crystal; system; functional; Ru–ligand Wiberg bond order (amine N donor); Wiberg bond order, Ru–oxo (minimum); maximum Ru–O(oxo) Wiberg bond index (WBI); Ru–O(water) Wiberg bond order
aqueous [RuO3(C2H5NO2)(H2O)]; "trigonal bipyramidal, triplet, ligand bound by 1 amine N, protonated at carboxyl O; ligand, in any protonation state: glycinate"; ωB97M-V/SMD//B3LYP-D4 with no outer waters; 0.43; 1.26; 1.28; 0.23